DFT results

compound	system	functional	remark	result
Zn in place of one Co atom 4.1 Å below the Al/Co-terminated CoAl(110) surface	-	rev-vdW-DF2	-	vertical position of Zn above the clean surface's outermost atoms -4.08 Å; off-site relaxation distance of zinc 0.06 Å; minimum Zn–Al interatomic distance 2.52 Å; minimum Zn–Co interatomic distance 2.79 Å; net Bader charge of Zn -0.89 e; largest host-lattice atomic displacement u_max 0.13 Å
Ni/Si-terminated NiSi(111) with one Ni atom 1.7 Å below the surface replaced by Zn	indexed with b < a < c	rev-vdW-DF2	metastable, as the impurity lies lower away from the site	vertical position of Zn above the clean surface's outermost atoms -1.57 Å; off-site relaxation distance of zinc 0.19 Å; minimum Zn–Si interatomic distance 2.38 Å; minimum Zn–Ni interatomic distance 2.55 Å; net Bader charge of Zn 0.06 e; largest host-lattice atomic displacement u_max 0.37 Å